DFT results

Formula	Space group	Theory	Permittivity at 633 nm (ε1)	Permittivity at 633 nm (ε2)
Gd2Fe2I	P63/mmc	DFT (r2SCAN)	8.1	11